First-principles data

We ran MACE-MPA-0 (machine-learned potential) on AlPtRu (space group Cmcm) (remark: without LO-TO splitting) and found that its highest zone-center phonon frequency is 278 cm⁻¹.